Simulation summary

Task: estimate the HSE06 ΔSCF on r2SCAN+rVV10 geometries result for a C atom (in a molecule with no bond to the surface; bonded to 3 H and N; one of 8 alike) of intact adsorbed Zr(NMe2)4 on amorphous SiO2 bearing 4.1 silicon-bound CH3 groups per square nanometer (surface coverage 0.69 nm⁻²) (remark: its lab check passed, but had no case like this; one small patch, and a learned potential made the glass).
Answer: C 1s binding energy (referenced to the vacuum level of the adsorbate-free surface, calibrated to one measured line) 290.20 eV

Task: estimate the RPBE ΔSCF on r2SCAN+rVV10 geometries result for a C atom (bonded to 3 F, and to Ru of the surface) of intact adsorbed CF3 on clean Ru(0001) (surface coverage 0.99 nm⁻²) (remark: its lab check passed, but had no case like this).
Answer: C 1s binding energy (referenced to the Fermi level, calibrated to one measured line) 289.33 eV

Task: estimate the PBEsol ΔSCF on r2SCAN+rVV10 geometries result for a C atom (in C3H9Si; bonded to 3 H and Si; C-Si 1.87 Å) of reacted SiMe3Cl (split into C3H9Si (on O) and Cl (on Hf)) on fluorinated monoclinic HfO2(001), with 7.6 bridging F per nm² (coverage 0.95 per nm²) (remark: its lab check passed, but had no case like this; one of several forms of this termination; the surface is metastable, as it has a lower form; other products may be lower).
Answer: C 1s binding energy (referenced to the vacuum level of the adsorbate-free surface, calibrated to one measured line) 289.66 eV

Q: What does r2SCAN ΔSCF on r2SCAN+rVV10 geometries give for a C atom (bonded to 3 H and C; one of 2 alike) of intact adsorbed SiH3(NEt2) on amorphous Al2O3 with 7.2 OH per nm² (coverage 0.90 per nm²) (remark: its lab check passed, but had no case like this; one small patch, and a learned potential made the glass; the surface is metastable, as it has a lower form)?
A: The C 1s binding energy (referenced to the vacuum level of the adsorbate-free surface, calibrated to one measured line) is 290.20 eV.